Computed values

r2SCAN+U predicts that Ga4V2O9 (P-3c1) has an average Bader charge of Ga of 2.00 e, an average Bader charge of V of 1.96 e and an average Bader charge of O of -1.32 e. r2SCAN+rVV10 gives Ba2Ag3ZnBi4 (P-4m2) an average Bader charge of Ba of 1.32 e, an average Bader charge of Ag of -0.30 e, an average Bader charge of Zn of 0.16 e and an average Bader charge of Bi of -0.48 e. r2SCAN predicts that Ti<sub>10</sub>FeAs<sub>5</sub> (I422, No. 97) has an average Bader charge of Ti of 1.04 e, an average Bader charge of Fe of -1.44 e and an average Bader charge of As of -1.79 e. r2SCAN gives PtAuZn (P2/m, No. 10) an average Bader charge of Pt of -0.53 e, an average Bader charge of Au of -0.15 e and an average Bader charge of Zn of 0.68 e. r2SCAN gives Sr<sub>2</sub>Rh<sub>3</sub>PdAs<sub>4</sub> (P-4m2, No. 115) an average Bader charge of Sr of 1.41 e, an average Bader charge of Rh of -0.44 e, an average Bader charge of Pd of -0.31 e and an average Bader charge of As of -0.30 e. r2SCAN predicts that CaAu<sub>2</sub>Sn<sub>3</sub> (C2/m, No. 12) has an average Bader charge of Ca of 1.43 e, an average Bader charge of Au of -1.09 e and an average Bader charge of Sn of 0.25 e. r2SCAN+rVV10 predicts that C<sub>20</sub>H<sub>8</sub>N<sub>2</sub>S<sub>4</sub> (P2<sub>1</sub>/c, No. 14) has an average Bader charge of C of 0.03 e, an average Bader charge of H of 0.10 e, an average Bader charge of N of -1.27 e and an average Bader charge of S of 0.30 e. r2SCAN+U predicts that CoVO4 (Cmcm) has an average Bader charge of Co of 1.60 e, an average Bader charge of V of 2.28 e and an average Bader charge of O of -0.97 e. r2SCAN predicts that Ag<sub>2</sub>MoO<sub>5</sub> (C2/c, No. 15) has an average Bader charge of Ag of 1.05 e, an average Bader charge of Mo of 2.70 e and an average Bader charge of O of -0.96 e. r2SCAN gives Y<sub>10</sub>RuGa<sub>3</sub> (P6<sub>3</sub>/mmc, No. 194) an average Bader charge of Ru of -3.12 e and an average Bader charge of Ga of -2.09 e. r2SCAN gives Cr<sub>2</sub>Mn<sub>3</sub>Ga (P4/mmm, No. 123) an average Bader charge of Cr of 0.18 e, an average Bader charge of Mn of 0.05 e and an average Bader charge of Ga of -0.52 e. r2SCAN+rVV10 predicts that C<sub>9</sub>H<sub>10</sub>Cl<sub>2</sub>N<sub>2</sub> (P-1, No. 2) has an average Bader charge of C of 0.15 e, an average Bader charge of H of 0.28 e, an average Bader charge of N of -1.30 e and an average Bader charge of Cl of -0.75 e. r2SCAN predicts that Mn<sub>4</sub>Ir<sub>2</sub>GaSi (P-4m2, No. 115) has an average Bader charge of Mn of 0.63 e, an average Bader charge of Ir of -1.44 e, an average Bader charge of Ga of 0.21 e and an average Bader charge of Si of 0.18 e. r2SCAN gives Li<sub>3</sub>AlH<sub>6</sub> (R-3, No. 148) an average Bader charge of Li of 0.89 e, an average Bader charge of Al of 2.37 e and an average Bader charge of H of -0.84 e. r2SCAN gives Zr5Ir2In4 (Pbam) an average Bader charge of Zr of 1.33 e, an average Bader charge of Ir of -2.06 e and an average Bader charge of In of -0.63 e. r2SCAN+rVV10 predicts that AcBiOSe<sub>2</sub> (P4/nmm, No. 129) has an average Bader charge of Bi of 1.13 e, an average Bader charge of Ac of 2.18 e, an average Bader charge of O of -1.43 e and an average Bader charge of Se of -0.94 e. r2SCAN predicts that RbMnH<sub>3</sub> (P6<sub>3</sub>/mmc, No. 194) has an average Bader charge of Rb of 0.80 e, an average Bader charge of Mn of 1.05 e and an average Bader charge of H of -0.62 e. r2SCAN gives Ni5Zn2GeB2 (P4/mbm) an average Bader charge of Ni of -0.11 e, an average Bader charge of Zn of 0.56 e, an average Bader charge of Ge of -0.04 e and an average Bader charge of B of -0.28 e. r2SCAN+rVV10 predicts that BaBiInBr<sub>6</sub> (P-31c, No. 163) has an average Bader charge of Ba of 1.58 e, an average Bader charge of Bi of 1.52 e, an average Bader charge of In of 0.78 e and an average Bader charge of Br of -0.65 e. r2SCAN gives TbFeC<sub>2</sub> (Amm2, No. 38) an average Bader charge of Tb of 1.75 e, an average Bader charge of Fe of 0.42 e and an average Bader charge of C of -1.09 e. r2SCAN+rVV10 gives Ba<sub>5</sub>In<sub>4</sub>Po<sub>4</sub>S<sub>7</sub> (Imm2, No. 44) an average Bader charge of Ba of 1.48 e, an average Bader charge of In of 0.97 e, an average Bader charge of Po of -0.71 e and an average Bader charge of S of -1.21 e. r2SCAN gives YScPtZn (F-43m, No. 216) an average Bader charge of Y of 1.66 e, an average Bader charge of Sc of 1.57 e, an average Bader charge of Pt of -2.33 e and an average Bader charge of Zn of -0.90 e. r2SCAN+rVV10 predicts that RbAcSn<sub>2</sub>Br<sub>8</sub> (P-1, No. 2) has an average Bader charge of Rb of 0.85 e, an average Bader charge of Ac of 2.18 e, an average Bader charge of Sn of 1.21 e and an average Bader charge of Br of -0.68 e. r2SCAN gives Hf4Al3 (P6/mmm) an average Bader charge of Hf of 0.57 e and an average Bader charge of Al of -0.76 e. r2SCAN gives Ca<sub>3</sub>AlN<sub>3</sub> (P6<sub>3</sub>/m, No. 176) an average Bader charge of Ca of 1.45 e, an average Bader charge of Al of 2.25 e and an average Bader charge of N of -2.20 e. r2SCAN predicts that BaRuAuP (P4/nmm, No. 129) has an average Bader charge of Ba of 1.30 e, an average Bader charge of Ru of -0.13 e, an average Bader charge of Au of -0.52 e and an average Bader charge of P of -0.66 e. r2SCAN predicts that Ag<sub>2</sub>ZrTeO<sub>6</sub> (Fm-3m, No. 225) has an average Bader charge of Ag of 0.71 e, an average Bader charge of Zr of 2.73 e, an average Bader charge of Te of 3.58 e and an average Bader charge of O of -1.29 e. r2SCAN+rVV10 gives Rb<sub>2</sub>TlPaTe<sub>4</sub> (P2/m, No. 10) an average Bader charge of Rb of 0.78 e, an average Bader charge of Tl of 0.43 e, an average Bader charge of Pa of 1.91 e and an average Bader charge of Te of -0.98 e. r2SCAN+rVV10 predicts that ordered InAs<sub>0.75</sub>P<sub>0.25</sub> (P-43m, No. 215) has an average Bader charge of In of 0.87 e, an average Bader charge of As of -0.84 e and an average Bader charge of P of -0.95 e. r2SCAN+rVV10 predicts that AuP10 (P-1) has an average Bader charge of Au of -0.16 e and an average Bader charge of P of 0.02 e. r2SCAN predicts that Ac2UO6 (Immm) has an average Bader charge of Ac of 2.29 e, an average Bader charge of U of 2.97 e and an average Bader charge of O of -1.26 e. r2SCAN predicts that Ba<sub>8</sub>PdAu<sub>2</sub>N (Cmmm, No. 65) has an average Bader charge of Ba of 0.87 e, an average Bader charge of Pd of -1.86 e, an average Bader charge of Au of -1.61 e and an average Bader charge of N of -1.89 e.